{"compound": "2×1-reconstructed Ge(001), otherwise H-terminated", "system": "reaction Sb(CH3)3(g) → Sb(CH3)2* + CH3* (dissociative adsorption) at the two atoms of one dimer (bare Ge and bare Ge), 2.56 nm² cell", "method": "r²SCAN+rVV10", "remark": "not checked against measurements; one fragment hasn't reached its own site; other bonds change too", "ΔE_rxn from the separated reactants to the product [eV]": -1.96}
{"compound": "decomposition of surface-bound CH₂C(O)CHC(CH₂)O to surface-bound CH₂C(O)CHC(CH)O and hydrogen adatom on Rh(100)", "method": "RPBE//rev-vdW-DF2", "remark": "not checked against measurements", "ΔrE for separately adsorbed species [eV]": 0.25}
{"compound": "α-quartz SiO2(0001) with 9.7 geminal silanols per nm²", "system": "etch step (*O)SiF3 + F2(g) → *OF + SiF4(g) (F2 breaking the last Si-O back bond; once the site has reacted with 1 HF), 1.44 nm² cell", "method": "r²SCAN+rVV10", "remark": "not checked against measurements", "reaction energy ΔEr (free reactants → free products) [eV]": -0.89}
{"compound": "H atom transfer from adsorbed CH₃NH to the Al-terminated Ni₂Al₃(101̄1) surface, leaving CH₃N*", "method": "r²SCAN+rVV10//rev-vdW-DF2", "remark": "not checked against measurements", "ΔrE for separately adsorbed species [eV]": -0.03}
{"compound": "the reaction Al(N(CH3)2)Br* → Al(N(CH3)2)* + Br* on Al-terminated D023-ZrAl3(110)", "method": "optB88-vdW//rev-vdW-DF2", "remark": "this method puts whole depositions too far uphill", "ΔrE for separately adsorbed species [eV]": 0.41}
{"compound": "CO_ad → Cad + O_ad on the (100) surface of Ir", "method": "optB88-vdW//rev-vdW-DF2", "remark": "not checked against measurements", "ΔrE for separately adsorbed species [eV]": 0.81}
{"compound": "I-loss step SiI₃N(C(CH₃)(NCH₃))(CH₃)* → SiI₂N(C(CH₃)(NCH₃))(CH₃)* + I* on the mixed Ni/Si-terminated NiSi(010) slab (axes b < a < c)", "method": "rev-vdW-DF2", "remark": "not checked against measurements; a lower, chelated state may have been missed", "ΔrE for separately adsorbed species [eV]": -1.63}
{"compound": "the reaction Al(C2H5)2(acac)* → Al(C2H5)2* + acac* on Al/Cu-terminated η2-CuAl(001) (axes b < c < a)", "system": "acac: acetylacetonate", "method": "rev-vdW-DF2", "remark": "this method puts whole depositions too far uphill", "ΔrE for separately adsorbed species [eV]": 0.85}
{"compound": "H atom transfer from adsorbed CH₂OH to the Al-terminated NiAl(100) surface, leaving CHOH*", "method": "optB88-vdW//rev-vdW-DF2", "remark": "not checked against measurements", "ΔrE for separately adsorbed species [eV]": 0.21}
{"compound": "loss of one CH₃CH(CH₂)CH₃ ligand from Al(CH₃CH(CH₂)CH₃)3Cl* to form Al(CH₃CH(CH₂)CH₃)2Cl* + CH₃CH(CH₂)CH₃* on the aluminum/ruthenium-terminated RuAl(110) facet", "method": "optB88-vdW//rev-vdW-DF2", "remark": "this method puts whole depositions too far uphill", "ΔrE for separately adsorbed species [eV]": -1.12}
{"compound": "dimer-reconstructed Si(100)-(2×1) surface with each dimer atom capped by one H", "system": "etch step I(g) → I (on its neighbour Si and a further Si), with the surface's Si-Si parted (the first reaction of I• near the Si-Si back bond of (*Si)2(*SiH)SiI), 1.18 nm² cell", "method": "rev-vdW-DF2//r²SCAN+rVV10", "remark": "not checked against measurements; without the halogen atom's spin-orbit coupling", "ΔE from the separated reactants to the product [eV]": -0.55}